Simulation summary

aniline adsorbed on bare β-Si3N4(10-10) (molecular adsorption, coverage 0.76 nm⁻²) was studied in HSE06-D3//r2SCAN+rVV10 (remark: not checked against measurements; at best metastable, as a reacted form is lower in r2SCAN+rVV10; a bond of the surface opens), where its ΔE<sub>ads</sub> (negative means binding) equals -2.73 eV.
Within vdW-DF2, MoO<sub>2</sub>Cl<sub>2</sub> adsorbed on the bare W<sub>2</sub>N(001) surface (tetragonal, β-Mo<sub>2</sub>N structure) (molecular adsorption, coverage 0.68 nm⁻²) (remark: the same calculation in r2SCAN+rVV10 missed its lab check; the surface is metastable, as it has a lower form) is found to have a ΔE<sub>ads</sub> (negative means binding) of -5.32 eV.
Within r2SCAN+rVV10//rev-vdW-DF2, AlI<sub>3</sub> on Al/Ir-terminated IrAl(110) with 4.9 preadsorbed I atoms/nm² (surface cell area 1.02 nm²) (remark: the same calculation in rev-vdW-DF2 missed its lab check on clean surfaces) is found to have a binding energy to the surface (negative if bound) of -0.88 eV.
SiHCl<sub>3</sub>* on Si-terminated TaSi<sub>2</sub>(10-12) precovered by CH<sub>3</sub>* at 7.9 nm⁻² (surface cell area 1.53 nm²) was studied in rev-vdW-DF2 (remark: this method missed its lab check on clean surfaces; the surface itself rearranges; the layer has a lower arrangement that the search missed), where its binding energy to the surface (negative if bound) equals -0.37 eV.
CoH(PF<sub>3</sub>)<sub>4</sub>* on CoSi<sub>2</sub>(111) (Si-terminated) with 5.4 Cl per nm² pre-adsorbed (surface cell area 1.49 nm²) was studied in rev-vdW-DF2 (remark: this method missed its lab check on clean surfaces), where its binding energy to the surface (negative if bound) equals -0.75 eV and its change in adsorption energy relative to the clean surface (positive = weaker binding) equals -0.20 eV.
ClF3 adsorbed on fluorinated rutile SnO2(110), with 4.7 terminal F and 4.7 bridging F per nm² (coverage 0.78 per nm², intact) was studied in RPBE-D3//r2SCAN+rVV10 (remark: not checked against measurements; depends on the slab's thickness), where its ΔE<sub>ads</sub> (negative means binding) equals 0.01 eV.
NH<sub>2</sub> adsorbate on a fluorinated wz-ZnO(0001) slab with 5.6 bridging F per nm² (molecular adsorption, coverage 0.92 nm⁻²) was studied in HSE06-D3//r2SCAN+rVV10 (remark: not checked against measurements; the gap nearly closes, so it's sensitive to the cell and method; the slab has an unscreened polarization field), where its ΔE<sub>ads</sub> (negative means binding) equals -0.46 eV.
Within rev-vdW-DF2, SiHCl<sub>3</sub>* on NiSi<sub>2</sub>(111) (Si-terminated) with 8.7 Cl per nm² pre-adsorbed (surface cell area 1.15 nm²) (remark: this method missed its lab check on clean surfaces; the surface itself rearranges) is found to have a binding energy to the surface (negative if bound) of -0.33 eV and a change in adsorption energy relative to the clean surface (positive = weaker binding) of 0.07 eV.